First-principles data

compound, symmetry, theory, calculated minimum direct band gap [eV], calculated Eg (with SOC) [eV]
Sc2Zr8O19, "P-4m2, No. 115", HSE06 hybrid DFT, 4.25, 4.13